{"compound": "tungsten molybdenum sulfide WMo₃S₈", "space_group": "Pmm2, orthorhombic", "system": "neutral interstitial Mo (Moᵢ), supercell size: 24 atoms", "method": "rev-vdW-DF2", "remark": "doubtful", "total spin magnetic moment of the cell [μ_B]": 0.143, "largest on-site spin moment [μ_B]": 0.059}
{"compound": "intermetallic Pt₂NiCuAl₅", "space_group": "P3m1, trigonal", "method": "PBEsol", "unit cell dimension a [Å]": 4.043, "length of lattice vector c [Å]": 10.25, "volumetric mass density [g cm⁻³]": 7.412, "average nearest-neighbor distance [Å]": 2.459, "minimum nearest-neighbour distance [Å]": 2.383}